Calculated properties

a free-standing (-111) film of 5 cation layers cut from monoclinic (P21/c) ZrO2, with 3 H2O taken up on each face per 44 Å² cell; one-shot HSE06 on r2SCAN+rVV10 orbitals and geometries (remark: this method missed its lab check; sensitive to the arrangement of H; the k-mesh can miss a band edge); ionisation energy from the bulk band edge (mean of both faces): 6.95 eV